DFT results

We ran HSE12 on a (101̄0)-oriented slab of SrPt₂CuSi₂ (about 11 Å thick (on the ordered crystal's own axes), with Co for the outermost Pt) and found that its magnetization M is 0.22 μ_B/atom. When CdSnO3 (R3c) is calculated with hybrid DFT (HSE06), the V/N is 12.3 Å³/atom. We ran DFT (r2SCAN) on B substituting for C (next to 3 Si and 1 W) in WSi5C6 (P2) (1 in 12) and found that its density of states N(E) averaged over approximately E_F ± 0.4 eV is 0.344 states/eV per atom. When substitutional Pd on the Cu site in TaRuNiCu (Pmmm, No. 47) (1 in 8) is calculated with hybrid DFT (HSE06), the density of states N(E) averaged over approximately E_F ± 0.4 eV is 0.175 states/eV per atom.